Computed values

orthorhombic iron(III) fluoride (FeF<sub>3</sub>) (Pmmn, no. 59) was studied in r²SCAN+U, where its net spin moment equals 0.0 μB/atom.
monoclinic TiPb<sub>2</sub>O<sub>5</sub> (Pc, no. 7) was studied in r²SCAN+rVV10, where its volume per atom equals 13 Å3/atom.
orthorhombic Pd<sub>8</sub>As (Cmmm, no. 65) was studied in DFT-r2SCAN, where its mass density equals 11.06 g/cc, its energy above the lowest-energy combination of other phases equals 10 meV/atom, its atomization energy per atom equals 4.14 eV/atom and its density of states at the Fermi level equals 0.82 per eV per atom.
Within DFT-HSE06, SrGe2Si2O7 (R-3) is found to have a calculated minimum direct energy gap of 4.88 eV.
A (20-21)-oriented surface of trigonal Mn<sub>8</sub>Ti<sub>3</sub>Zr (P3m1, no. 156) (no spin) was studied in DFT-PBEsol, where its surface formation energy equals 3.2 J/m^2.
Within r²SCAN+rVV10, LaMnFeCrN4 (Pmm2) is found to have an enthalpy of formation of -0.8 eV/atom.
A (910)-oriented surface of tetragonal AgPd<sub>5</sub>Ni<sub>3</sub> (I4mm, no. 107) was studied in DFT-r2SCAN, where its surface formation energy equals 1.4 J/m^2.
orthorhombic Ge<sub>4</sub>Se<sub>3</sub>S (Pmn2<sub>1</sub>, no. 31) was studied in r²SCANh (remark: the crystal is unstable), where its reaction energy ΔE<sub>rxn</sub> for decomposition releasing Se(s) equals 0.18 eV per Se atom.
Within DFT-r2SCAN, NbInSn (Cmce) is found to have a net spin moment of 0.0 μB/atom.
Within PBEsol+DMFT at 600 K with a fixed double counting, paramagnetic, Cr8GaGe3C4 (P-6m2) (double counting: fixed, bands: pbesol, kelvin: 600) is found to have a DMFT-calculated electronic gap of the paramagnet of 0.0 eV, a DMFT quasiparticle mass enhancement m*/m<sub>b</sub> of 1.70, a Sommerfeld coefficient γ per formula unit from DMFT of 64.4 mJ/(mol K²), a max. long-lived local moment m<sub>z</sub> (DMFT, PM phase) of 0.77 μ_B and a maximum root-mean-square z component of the instantaneous local moment in DMFT of 2.11 μ_B.
Within r²SCAN+rVV10, orthorhombic Be<sub>2</sub>ZnTe<sub>3</sub> (Cmc2<sub>1</sub>, no. 36) is found to have a net spin moment of 0.0 μB/atom.
ZnSnSb2 (F-43m) was studied in r²SCAN+rVV10, where its net spin moment equals 0.0 μB/atom.